DFT results

Crystal  Symmetry  Case  Theory  Result
ordered Ge0.125Si0.875  Pmm2  uniaxial [001] strain of +3%, laterally clamped  GAM  energy relative to the unstrained cell 8.127 meV/atom; uniaxial stress, positive in tension 4.707 GPa
AsLiSn  R-3m  (10-10) in-plane biaxial strain of -2%  LAK  energy relative to the unstrained cell 3.111 meV/atom; mean in-plane stress, positive in tension -1.070 GPa
MoNbW8  P-1  -4.5% equibiaxial strain in (001), other strain components zero  r²SCAN  energy relative to the unstrained cell 156.2 meV/atom; mean in-plane stress, positive in tension -39.05 GPa
β-PbO2  P42/mnm  +2.4% biaxial strain in the (100) plane, other dimensions held  r²SCAN  energy relative to the unstrained cell 16.47 meV/atom; mean in-plane stress, positive in tension 7.353 GPa
LiVTe2  P63/mmc  +2% biaxial strain in the (0001) plane  BEEF-vdW  energy relative to the unstrained cell 5.308 meV/atom; mean in-plane stress, positive in tension 2.021 GPa
Al2As2InN  P3m1  (0001) in-plane biaxial strain of -1.5%  rMS-RPBEl  energy relative to the unstrained cell 5.401 meV/atom; mean in-plane stress, positive in tension -2.708 GPa
rutile germanium dioxide  P42/mnm  strained +4.5% in shear between [001] and [110]  DFT-LDA  energy relative to the unstrained cell 8.773 meV/atom; shear stress 6.792 GPa
Cu2HfS4Zn  I-42m  +1.6% equibiaxial strain in (001), other strain components zero  PET-MAD-S 1.6+D3(BJ) (machine-learned potential)  energy relative to the unstrained cell 5.501 meV/atom; mean in-plane stress, positive in tension 2.744 GPa
AuGaHf  F-43m  (001) in-plane biaxial strain of +3%  PET-OMat-S (machine-learned potential)  energy relative to the unstrained cell 17.08 meV/atom; mean in-plane stress, positive in tension 4.423 GPa
FeGaRhZr  F-43m  (001) in-plane biaxial strain of +0.75%  MS-PBEl  energy relative to the unstrained cell 1.665 meV/atom; mean in-plane stress, positive in tension 2.550 GPa
ordered Ga0.5Al0.5P  P-4m2  uniaxial [100] strain of +3%, laterally clamped  PET-OMat-S (machine-learned potential)  energy relative to the unstrained cell 8.392 meV/atom; uniaxial stress, positive in tension 4.195 GPa
wurtzite magnesium selenide  P63mc  [11-20] axis strained uniaxially by -0.75%  r²SCAN  energy relative to the unstrained cell 0.237 meV/atom; uniaxial stress, positive in tension -0.372 GPa
ordered Ge0.625Si0.375  Cm  +2% equibiaxial strain in (010), other strain components zero  GGA-PBEsol  energy relative to the unstrained cell 10.10 meV/atom; mean in-plane stress, positive in tension 3.581 GPa
K2NiF4-type Ca2SiO4  I4/mmm  +1.6% uniaxial strain along [110]  MACE-MPA-0+D3(BJ) (machine-learned potential)  energy relative to the unstrained cell 2.504 meV/atom; uniaxial stress, positive in tension 4.605 GPa
ordered Sn0.5Ge0.25Si0.25  Pmm2  [010] axis strained uniaxially by -2.25%  GFN1-xTB (tight binding)  energy relative to the unstrained cell 2.799 meV/atom; uniaxial stress, positive in tension -1.452 GPa
NaCdPO4 (sodium cadmium phosphate)  I-4  (100) in-plane biaxial strain of -3%  GGA-PBEsol  energy relative to the unstrained cell 6.268 meV/atom; mean in-plane stress, positive in tension -2.216 GPa
hexagonal chromium disilicide  -  (0001) in-plane biaxial strain of -1%  PET-MAD-S 1.6 (machine-learned potential)  energy relative to the unstrained cell 2.663 meV/atom; mean in-plane stress, positive in tension -3.831 GPa
AsCaCdH  P63mc  uniaxial [11-20] strain of +1.5%, laterally clamped  r²SCAN  energy relative to the unstrained cell 1.393 meV/atom; uniaxial stress, positive in tension 1.453 GPa
BaHfV2O8  P-3m1  +1% biaxial strain in the (10-10) plane  r²SCAN  energy relative to the unstrained cell 1.071 meV/atom; mean in-plane stress, positive in tension 1.030 GPa
spinel silicon nitride  -  strained +3.6% in shear between [001] and [110]  MACE-MPA-0 (machine-learned potential)  energy relative to the unstrained cell 11.90 meV/atom; shear stress 12.35 GPa
Ti2Cr  Cmcm  -0.5% biaxial strain in the (001) plane  SevenNet-l3i5 (machine-learned potential)  energy relative to the unstrained cell 0.392 meV/atom; mean in-plane stress, positive in tension -0.862 GPa
wolframite-type magnesium tungstate  -  strained +2.25% in shear between [100] and [010]  r²SCAN  energy relative to the unstrained cell 0.760 meV/atom; shear stress 1.002 GPa
AgCu2PS4  Pmn21  [010] axis strained uniaxially by +2.4%  PET-MAD-S 1.6+D3(BJ) (machine-learned potential)  energy relative to the unstrained cell 2.039 meV/atom; uniaxial stress, positive in tension 1.504 GPa
tetragonal palladium oxide  -  [001] axis strained uniaxially by +1%  r2SCAN0  energy relative to the unstrained cell 1.174 meV/atom; uniaxial stress, positive in tension 2.818 GPa
NiAs-type BaO  P63/mmc  +1.2% uniaxial strain along [1-100]  GGA-PBEsol  energy relative to the unstrained cell 0.582 meV/atom; uniaxial stress, positive in tension 0.894 GPa
Al2BiLaO6  Imm2  [100] axis strained uniaxially by -3%  r²SCAN  energy relative to the unstrained cell 10.24 meV/atom; uniaxial stress, positive in tension -10.21 GPa
ordered Sn0.5Si0.5O2  I-4  [100] axis strained uniaxially by -1.2%  GGA-PBEsol  energy relative to the unstrained cell 0.370 meV/atom; uniaxial stress, positive in tension -0.404 GPa
AgK2Sb  Cmcm  uniaxial [100] strain of -2.25%, laterally clamped  PET-OMat-S+D3(BJ) (machine-learned potential)  energy relative to the unstrained cell 2.225 meV/atom; uniaxial stress, positive in tension -0.991 GPa
CdMg2S2Se4Zn3  P1  -4.5% equibiaxial strain in (100), other strain components zero  GGA-PBEsol  energy relative to the unstrained cell 43.97 meV/atom; mean in-plane stress, positive in tension -7.323 GPa
β-As2Te3  R-3m  -4.5% uniaxial strain along [0001]  DFT-LDA  energy relative to the unstrained cell 8.859 meV/atom; uniaxial stress, positive in tension -2.376 GPa
GeSi5  Imm2  [001] axis strained uniaxially by +2%  MACE-MPA-0 (machine-learned potential)  energy relative to the unstrained cell 2.194 meV/atom; uniaxial stress, positive in tension 1.744 GPa
Cd3Se2Te3Zn2  Imm2  (010) in-plane biaxial strain of -1%  GGA-PBEsol  energy relative to the unstrained cell 1.445 meV/atom; mean in-plane stress, positive in tension -0.797 GPa